| Crystal | Symmetry | System | Functional | Poisson's ratio (Hill average) | Longitudinal speed of sound in a polycrystal [km/s] | Transverse speed of sound in a polycrystal [km/s] | Elastic Debye temperature [K] |
|---|---|---|---|---|---|---|---|
| monoclinic ZnAuY₂ | Pm | - | GGA-PBEsol | 0.345 | 3.666 | 1.785 | 211.0 |
| Rh7Pt | Fm-3m | - | GGA-PBEsol | 0.262 | 6.112 | 3.471 | 480.3 |
| LiAlGe | F-43m | - | GGA-PBEsol | 0.162 | 6.225 | 3.952 | 497.4 |
| trigonal Zn₂LaSrSb₂ | P3̄m1 | - | GGA-PBEsol | 0.222 | 3.975 | 2.376 | 263.7 |
| cubic RuWTa₂ | Fm3̄m | - | r2SCAN meta-GGA | 0.294 | 5.154 | 2.786 | 365.3 |
| BaNiGe | P4/nmm | - | GGA-PBEsol | 0.249 | 2.680 | 1.550 | 171.6 |
| cubic In₅Mg₃Au₄ | P4̄3m | - | GGA-PBEsol | 0.345 | 3.497 | 1.703 | 202.2 |
| cubic Cu₄YCa | F4̄3m | - | GGA-PBEsol | 0.319 | 4.569 | 2.355 | 308.7 |
| cubic Pt₃RuSr₈ | Pm3̄m | - | r2SCAN meta-GGA | 0.321 | 3.058 | 1.569 | 163.4 |
| cubic FeMg₂H₆ | Fm3̄m | at a pressure of 20 GPa | GGA-PBEsol | 0.250 | 9.076 | 5.238 | 954.8 |
| cubic ZnCaRb₂F₆ | Fm3̄m | - | GGA-PBEsol | 0.297 | 5.036 | 2.707 | 360.6 |
| cubic AuIrV₆ | Pm3̄ | - | HSE06 hybrid DFT | 0.290 | 6.048 | 3.289 | 457.6 |